Computed values

tetragonal Ag4SnSb (P4/mmm, No. 123), biaxially strained by +1.5% in the (110) plane; PBEsol (remark: without LO-TO splitting); highest zone-center phonon 138 cm-1
cubic ZrNbV4 (F-43m, No. 216), uniaxial [111] strain of +1%, laterally clamped; HSE06; calculated band gap 0.00 eV
orthorhombic LuGaTe3 (Cmc21, No. 36); r2SCAN+rVV10; electron effective mass 0.26 m_e
tetragonal RbAuS2 (P4/mbm, No. 127); vdW-DF (remark: doubtful: it includes the strain energy of another functional's geometry); formation energy -0.69 eV/atom
monoclinic Rb2LiAgThO4 (Cm, No. 8); PBEsol; bulk modulus 51 GPa
HfZrS4 (C2/c); r2SCAN+rVV10 (remark: without LO-TO splitting); highest zone-center phonon 332 cm-1
trigonal Hf2WS3Te3 (P3m1, No. 156); LDA; density of states within about 0.2 eV of the Fermi level 0.332 states/eV per atom
Mg6AlGe (P4/mmm); OFR2; density of states within about 0.2 eV of the Fermi level 0.415 states/eV per atom